Simulation summary

monoclinic NaSbS2 (C2/c) by rev-vdW-DF2 → density ρ 3.65 g/cc, energy above the convex hull of competing phases -59 meV atom⁻¹ [experimental value: NaSbS2 (β, NaCl type, high-temperature modification, Fm-3m): density = 3.6 g/cm³ (X-ray density)]
CeRuRh (Imma) by DFT-r2SCAN → mean atomic volume 17.8 Å³ per atom
cristobalite-type AsBO₄ (I4̄) by DFT-r2SCAN → absorption length at 30.4 nm (TDDFT) 22.0 nm, absorption length at 58.4 nm (TDDFT) 7.6 nm, TD-DFT reflectivity R at λ = 30.4 nm 0.87 %, TD-DFT reflectivity R at λ = 58.4 nm 10.3 %
Heusler GaNbRu₂ (Fm3̄m) by DFT-r2SCAN → charge-current spin polarization Pj (majority spin positive) 0.0 %, smallest unscreened plasma frequency for any polarisation direction 1.22 eV, ωp (maximum over directions) 1.22 eV, bulk resistivity times mean free path, ρ0λ 147.3 10⁻¹⁶ Ω m², ρλ figure of merit along the optimum axis 147.3 10⁻¹⁶ Ω m², ρλ figure of merit along the least favorable axis 147.3 10⁻¹⁶ Ω m²